Simulation summary

Compound & System & Functional & Remark & Thermodynamic threshold (T = 0 K) [eV] \\
\hline
dissociative electron ionisation of an isolated AlF molecule into Al⁺, neutral F and 2 outgoing electrons & - & B2GP-PLYP-D3(BJ)//ωB97X-D3(BJ) & not checked against measurements & 12.77 \\
dissociative electron ionisation of an isolated PbO2 molecule into PbO⁺, atomic oxygen and 2 outgoing electrons & - & CCSD(T)//ωB97X-D3(BJ) & not checked against measurements; a large triples correction & 11.03 \\
electron-impact ion-pair formation from gas-phase AsO2F giving AsO2⁺ and F⁻ & - & B2GP-PLYP-D3(BJ)//ωB97X-D3(BJ) & not checked against measurements & 11.18 \\
gas-phase ion-pair formation e⁻ + SnCl(OMe) → Sn(OMe)⁺ + Cl⁻ + e⁻ & - & B2GP-PLYP-D3(BJ)//ωB97X-D3(BJ) & not checked against measurements & 7.00 \\
gas-phase dissociative ionization e⁻ + HfCl(NMe2) → HfCl⁺ + NMe2 + 2 e⁻ & - & CCSD(T)//ωB97X-D3(BJ) & not checked against measurements; the spin-orbit correction may lower a closed shell slightly too much & 11.26 \\
gas-phase dissociative electron attachment e⁻ + HfI(NMe2) → HfI + NMe2⁻ & - & ωB97M-V//ωB97X-D3(BJ) & not checked against measurements & 3.64 \\
gas-phase dissociative electron attachment e⁻ + Te(iPr)Cl → TeCl + iPr⁻ & - & B2GP-PLYP-D3(BJ)//ωB97X-D3(BJ) & not checked against measurements & 2.45 \\
gas-phase dissociative electron attachment e⁻ + InMe2(PH3) → InMe2⁻ + PH3 & - & CCSD(T)//ωB97X-D3(BJ) & not checked against measurements & -1.09 \\
gas-phase DEA reaction SiH2 + e⁻ → SiH⁻ + H & - & ωB97M-V//ωB97X-D3(BJ) & not checked against measurements & 2.15 \\
electron-impact ion-pair formation from gas-phase SiH2BrI giving SiH2Br⁺ and I⁻ & - & r²SCAN-D4//ωB97X-D3(BJ) & not checked against measurements & 7.97 \\
gas-phase dissociative ionization e⁻ + GaMe2(AsH3) → GaMe(AsH3)⁺ + CH3 + 2 e⁻ & - & r²SCAN-D4//ωB97X-D3(BJ) & not checked against measurements & 8.46 \\
the gas-phase ion-pair formation e⁻ + 2-C5F8 → CF3CCCF2⁻ + CF3⁺ + e⁻ & parent molecule: octafluoro-2-pentyne & ωB97M-V//ωB97X-D3(BJ) & not checked against measurements & 10.28 \\
gas-phase dissociative electron attachment e⁻ + HfEtCl3 → HfEtCl2⁻ + Cl & - & B2GP-PLYP-D3(BJ)//ωB97X-D3(BJ) & not checked against measurements & 4.42 \\
the gas-phase dissociative ionization e⁻ + SnMe2F → SnMe2 + F⁺ + 2 e⁻ & - & B2GP-PLYP-D3(BJ)//ωB97X-D3(BJ) & not checked against measurements & 21.34 \\
dissociative electron ionization of gaseous InO(OH) to InO⁺ (as an ion–neutral complex), OH and 2 electrons & - & CCSD(T)//ωB97X-D3(BJ) & not checked against measurements; a large triples correction & 11.99 \\
the gas-phase dissociative electron attachment e⁻ + CF3CF=CH2 → CH2CFCF2 + F⁻ & parent molecule: 2,3,3,3-tetrafluoropropene & B2GP-PLYP-D3(BJ)//ωB97X-D3(BJ) & not checked against measurements & 1.59 \\